Simulation summary

RPBE predicts that an B interstitial at the Σ3(112)[1-10] symmetric tilt boundary in CaF2-type CoSi2 (one solute per 1.04 nm² of boundary area) (remark: not checked against measurements; it's nearly two separate defects in one place) has a segregation energy from its most stable form, which pushes one Co off its site into an interstice, in bulk CoSi2 (negative if bound) (most stable site) of -0.21 eV.